* orthorhombic ordered In0.6Ga0.4As0.6Sb0.4 in Imm2, +3% uniaxial strain parallel to [010]: TM energy relative to the unstrained cell 4.812 meV/atom, uniaxial stress, positive in tension 1.788 GPa